With DFT-HSE06, we obtain for rhombohedral CsNa₂InCl₆ [R3] an electron band mass of 0.70 m₀. With DFT-r2SCAN, we obtain for rhombohedral CdHgSeTe [R3m] a calculated bandgap of 0.00 eV. With DFT-r2SCAN, we obtain for rhombohedral Cd₂SeTe [R-3m] an average DOS within approximately ±0.2 eV of the Fermi level of 0.245 states/eV per atom and a Fermi velocity averaged over the Fermi surface of 4.049 10⁵ m/s. Calculations on tetragonal Cu₂HgO₄ [I4₁/amd] with DFT-r2SCAN (remark: doubtful: two programs disagree under PBEsol) yield a lattice parameter c of 11.73 Å. Calculations on monoclinic Se₂PtS₆ [C2/m] with rVV10 (remark: doubtful) yield a hole effective mass (harmonic mean over directions) of 1.003 m₀. With WC, we obtain for hexagonal KCuS [P-6m2] an electron band mass of 0.13 m₀. With TM, we obtain for tetragonal YSi₂NbO₈ [I-4m2] an average volume per atom of 11.1 Å3/atom. Calculations on tetragonal Pt₂AuAl [P4/mmm] with r2SCAN+rVV10 yield an average DOS within approximately ±0.2 eV of the Fermi level of 0.135 states/eV per atom.